Simulation summary

Q: What does r2SCAN meta-GGA give for a substitutional S impurity at the Sb site in AlSb (defect charge of +1)?
A: The distance from S to Al (the 4 nearest Al) is 2.54 Å and the stretching force constant between S and Al (the 4 nearest Al) is 1.2 eV/Å².

Task: estimate the GGA-PBEsol result for S on O's site in α-Al2O3 (R-3c) (charge +4, S relaxed off the site, like an interstitial beside a vacancy).
Answer: distance from S to Al (the 2nd nearest Al among the neighbors of S and of its starting site) 2.39 Å, stretching force constant between S and Al (the 2nd nearest Al among the neighbors of S and of its starting site) 5.7 eV/Å², distance from S to Al (the 3rd nearest Al among the neighbors of S and of its starting site) 2.91 Å, stretching force constant between S and Al (the 3rd nearest Al among the neighbors of S and of its starting site) 1.4 eV/Å², distance from S to Al (the 4th nearest Al among the neighbors of S and of its starting site) 3.27 Å and stretching force constant between S and Al (the 4th nearest Al among the neighbors of S and of its starting site) 1.0 eV/Å²